CH3CH2CH2CH3 adsorbed on Pt(111) | rev-vdW-DF2 (remark: this method missed its lab check) | ΔE_ads (negative for stable adsorption) -0.56 eV | reaction energy of formation from gaseous CH4 and gaseous H2 1.39 eV
gaseous Ir(OH), name: hydroxoiridium | ωB97M-V//ωB97X-D3(BJ) (remark: not checked against measurements; not a one-electron transition, so may not be a spectrum's first strong band) | ionization energy without geometry relaxation 8.76 eV | EA_vert 1.16 eV
copper (Cu) (space group No. 225), Cu-site Ir at the energy barrier top for 1/2[1-10] shear on (110) | r2SCAN (remark: not checked against measurements) | ΔE_seg (site adjacent to the fault plane, nearest position, negative = segregation favored) 0.271 eV | E_seg at the most stable site near the fault, negative for binding 0.006 eV
graphene | PBEsol | work function φ 4.31 eV
C6H6 adsorbed on the Mo (321) facet | detailed balance with unit sticking on RPBE//rev-vdW-DF2 (remark: the same calculation in rev-vdW-DF2 missed its lab check on binding energies) | log10 k_des(200 °C) in s⁻¹ 6.3 | log10 k_des(300 °C) in s⁻¹ 8.2 | log10 k_des(400 °C) in s⁻¹ 9.4
C14 Zn2Ti (space group No. 194) | RPBE//rev-vdW-DF2 (remark: not checked against measurements) | formation enthalpy at 298 K including harmonic vibrational contributions -0.188 eV/atom
(CH3)3CN/t-WSi2(112), Si-terminated surface, 1.66 nm² cell | rev-vdW-DF2 (remark: not checked against measurements) | ΔEf per adsorbate at θ = 0.6 nm⁻² (ref. CH4(g), NH3(g), H2(g)) 1.70 eV | ΔEf per adsorbate at θ = 1.2 nm⁻² (ref. CH4(g), NH3(g), H2(g)) 1.71 eV | ΔEf per adsorbate at θ = 1.8 nm⁻² (ref. CH4(g), NH3(g), H2(g)) 1.77 eV | ΔEf per adsorbate at θ = 2.4 nm⁻² (ref. CH4(g), NH3(g), H2(g)) 1.80 eV | ΔEf per adsorbate at θ = 4.2 nm⁻² (ref. CH4(g), NH3(g), H2(g)) 2.60 eV
a-InGaZnO (In:Ga:Zn = 4:2:3), In atom (bonded to 4 O; to 5 O without the defect; 3.24 Å from the defect) at an O vacancy holding two H (charge +2; as one H on metal and a hydroxyl; the missing O was bonded to 1 In, 1 Ga and 2 Zn; nearest metals Ga at 1.8 Å, Zn at 2.1 Å, In at 2.5 Å, Zn at 2.9 Å and Zn at 3.5 Å) | r2SCAN (remark: such values missed their lab check, which had only other elements; a learned potential made the glass) | ¹¹⁵In quadrupolar coupling constant C_Q 256 MHz | η (EFG) 0.52
wurtzite ZnO (space group P63mc), interstitial O, charge +1, spin 1/2, about C1 symmetry, nucleus: O with 4 Zn at 1.93 to 1.98 Å, 2.86 Å from the atom with the most spin | HSE06 | smallest-magnitude principal value of the ¹⁷O hyperfine tensor -1.86 MHz | intermediate-magnitude principal value of the ¹⁷O hyperfine tensor -1.90 MHz | largest-magnitude principal value of the ¹⁷O hyperfine tensor -12.6 MHz | core contribution to the ¹⁷O Fermi contact term 2.88 MHz
non-polar orthorhombic (Pbcn) Hf0.5Zr0.5O2 with La on 6.25% of the cation sites and F on 3.12% of the anion sites, stress-free, one quasi-random Hf15Zr15La2O62F2 cell | HSE06 on r2SCAN+rVV10 geometries (remark: not checked against measurements) | offset of the highest occupied level from that of the polar Pca2_1 phase, aligned at the anions -0.28 eV | conduction band edge relative to that of the polar Pca21 phase, with levels aligned at the anions 0.22 eV
SiCl* + H* → HCl* + Si* on the Si-terminated IrSi(011) surface (b < a < c) | optB88-vdW//rev-vdW-DF2 (remark: not checked against measurements) | energy change of the surface reaction, each species adsorbed on its own 1.13 eV
SrTiO3 (perovskite), (111) film at -0.5% biaxial strain, space group P-1, pseudocubic axes a ≤ b ≤ c | LDA (remark: the same calculation in PBEsol on the r2SCAN+rVV10 structure missed its lab check) | a-axis high-frequency permittivity ε∞ 6.33 | optical dielectric constant along the b axis 6.31 | ε∞ (E ∥ c) 6.36
a free-standing (111) film of 5 cation layers cut from polar orthorhombic (Pca21) Hf0.5Zr0.5O2, polar axis c, Hf and Zr in alternate planes, with 1 × (3 O replaced by 2 N) on each face per 45 Å² cell | r2SCAN+rVV10 (remark: not checked against measurements) | average bond length of 2-fold coordinated O at the positive polar surface 1.99 angstrom | avg. Bader charge of O (CN = 2, +P surface) -1.29 e | average bond length of 3-fold coordinated O at the positive polar surface 2.17 angstrom | avg. Bader charge of O (CN = 3, +P surface) -1.36 e | average bond length of 4-fold coordinated O at the positive polar surface 2.15 angstrom | avg. Bader charge of O (CN = 4, +P surface) -1.34 e
elemental silver (Ag) (space group No. 225), free-standing [100] nanowire (d = 0.87 nm), 14 atoms per repeat | PBEsol on rescaled r2SCAN geometries (remark: not checked against measurements) | excess energy with respect to bulk at 0 K 0.616 eV/atom | excess energy normalized by the nominal surface area at 0 K 1.27 J/m2
wurtzite-structure AlN with 8.33% of its cation sites occupied by Sc, (0001) film at +2% biaxial strain, one quasi-random Al44Sc4N48 cell | r2SCAN+rVV10 | V/N_cation 21.84 Å^3 | ratio of the c to the a lattice parameter 1.533 | u_avg (wurtzite internal parameter) 0.3911 | mean in-plane stress (tensile positive) 8.1 GPa
V_O + F near the interface of a-HfO2 on a-SiO2, 1.2 Å into the amorphous HfO2 from interface 1 | HSE06 (remark: one site in one model; shallow levels aren't counted; includes a wider rearrangement of the stack) | equilibrium charge state over the entire bandgap of amorphous HfO2 1 e
gaseous [(AlMe2(OiPr))2]⁺, doublet, cation of: isopropoxodimethylaluminium dimer | ωB97X-D3(BJ) | maximum Hirshfeld atomic spin population for Al 0.11 | lowest spin population on any one methyl ligand from Hirshfeld analysis 0.00 | maximum Hirshfeld α − β electron population of any one Me ligand 0.74 | Hirshfeld spin population on each isopropoxo ligand 0.02
reaction RuO(EtCp)* → RuO* + (EtCp)* on Ru(10-15) | harmonic transition-state theory on rev-vdW-DF2 (remark: this method missed its lab check on barriers; the barrier may be too low, as DFT didn't follow the whole path) | lg(k_fwd/s⁻¹) at 200 °C 8.8 | lg(k_fwd/s⁻¹) at 300 °C 9.6 | lg(k_fwd/s⁻¹) at 400 °C 10.1 | log10 of the reverse rate constant in s⁻¹ at 300 °C, per site at unit coverages 6.6
the gas-phase reaction Lu(OiPr)3 → Lu(OiPr)2 + OiPr | a collision-limit estimate on ωB97M(2)//PBE0-D3(BJ) (remark: not checked against measurements) | log10 of the upper limit to the high-pressure-limit rate constant (s⁻¹) at 200 °C -30.3 | log10 of the upper limit to the high-pressure-limit rate constant (s⁻¹) at 300 °C -21.8 | log10 of the upper limit to the high-pressure-limit rate constant (s⁻¹) at 400 °C -15.7
IGZO (ZnInGaO4) (space group No. 160), point defect Nb_Ga, ordered model, charge +2, no free-carrier scattering, 1e20 defects/cm³ | r2SCAN + T-matrix and Boltzmann transport (remark: this method missed its lab check on dopants that give free carriers; the defect's scattering is probably a little low; the real, disordered material conducts heat much less well) | average phonon-defect scattering rate at 0.5 THz due to force-constant changes only 0.0099 ns⁻¹ | average phonon-defect scattering rate at 1 THz due to force-constant changes only 0.15 ns⁻¹ | average phonon-defect scattering rate at 1.5 THz due to force-constant changes only 0.76 ns⁻¹ | average phonon-defect scattering rate at 2 THz due to force-constant changes only 2.8 ns⁻¹ | average phonon-defect scattering rate at 3 THz due to force-constant changes only 44 ns⁻¹ | average phonon-defect scattering rate at 4 THz due to force-constant changes only 56 ns⁻¹
Ta(NH)I3* → Ta(NH)I2* + I* on the N-terminated ε-TaN(10-11) surface | harmonic transition-state theory on RPBE//rev-vdW-DF2 (remark: an earlier saddle may be higher; a reactant or product has no intact minimum) | log10 of the reverse rate constant in s⁻¹ at 300 °C, per site at unit coverages 4.8
gaseous TiCl3(hfac), hfac: hexafluoroacetylacetonato | PBE0-D3(BJ) | dipole moment 3.30 D | E_HOMO -8.82 eV | calculated ΔE_HOMO-LUMO 4.82 eV | ZPVE 189.3 kJ/mol | S°(298 K) 581 J/(mol K) | harmonic IR peak position of the most intense band 1248 cm^-1
gaseous Ta(O)Me3, name: trimethyloxotantalum | binary-encounter-Bethe (BEB) theory on Hartree-Fock orbitals with an ωB97M-V threshold (remark: not checked against measurements; Hartree-Fock's electronic state may differ from DFT's) | total electron-impact ionization cross section at the peak 14.6 Å² | electron ionization (EI) cross-section peak energy 76 eV
elementary step *CH2CH → *CH2C + *H on the Ni/Si-terminated (010) facet of NiSi in the cell setting with b < a < c | rev-vdW-DF2 (remark: not checked against measurements) | energy change of the surface reaction, each species adsorbed on its own -0.07 eV